DFT results

m-hafnium(IV) oxide, W incorporated on the Hf sublattice, charge -1, spin 3/2, about C1 symmetry, nucleus: W with 7 O at 2.03 to 2.72 Å, part of the defect and with the most spin by PBEsol on HSE06 geometries (remark: transition-metal guests' couplings missed their lab check; much of the isotropic part may be the PAW potential's error; the PAW potential made test molecules' isotropic parts too large; the orbital term is left out, and may be large; the isotropic part lacks core polarization) => isotropic ¹⁸³W hyperfine coupling a -94.7 MHz